r²SCAN+rVV10 gives actinium mononitride in P6<sub>3</sub>mc, No. 186 a density of 8.12 g/cm³, an energy above competing phases of 29 meV/atom and a cohesive energy of 5.64 eV/atom.
hybrid DFT (HSE06) predicts that CuPdSbS<sub>3</sub> in P2<sub>1</sub>2<sub>1</sub>2<sub>1</sub>, No. 19 (temperature: 300) has a lattice thermal conductivity along c at 300 K by the Boltzmann equation in HSE06 of 2.50 W/(m K).
Boltzmann equation in r²SCAN gives monoclinic samarium oxymolybdate a share of the lattice thermal conductivity that is tunnelling between modes at 300 K by the Boltzmann equation in r2SCAN of 18.63 %, a ratio of the best direction's lattice thermal conductivity to the worst's at 300 K by the Boltzmann equation in r2SCAN of 1.41, a lattice thermal conductivity in r2SCAN at 300 K in the worst direction of 2.36 W/(m K), a mean width of the phonons, as a share of their frequency, at 300 K by the Boltzmann equation in r2SCAN of 2.36 % and a mean lattice thermal conductivity at 300 K by the Boltzmann equation in r2SCAN of 2.76 W/(m K).
r²SCAN+rVV10 predicts that the (110) surface of Ca2CoO3 in Immm has an ionization potential of 3.53 eV.
As measured, LiTaO3 (R3c) has a size of the birefringence of 0.002 (stoichiometric composition) and a refractive index of 2.1834 (single crystal, at 600 nm). HSE06, on the structure from r²SCAN, of the electrons alone, at long wavelengths gives ferroelectric LiTaO3 in R3c a birefringence in HSE06 of 0.002 and a refractive index in HSE06 of 2.082.
Meep, on r²SCAN with the gap of HSE06 predicts that Gd<sub>3</sub>NSe<sub>3</sub> in Pnma, No. 62 has a wire-grid extinction ratio at 365 nm of 11.2 dB and a wire-grid transmittance at 365 nm of 80 %.
r²SCAN with independent particles and HSE06's gap, at long wavelengths gives CsMnH<sub>3</sub> in P6<sub>3</sub>/mmc, No. 194 a long-wave birefringence by independent particles of 0.219 and a long-wave refractive index by independent particles of 1.90.
DFT (r2SCAN) gives the (101) face of Al<sub>2</sub>SeO<sub>6</sub> in Pnnm, No. 58 a surface energy of 1.02 J/m².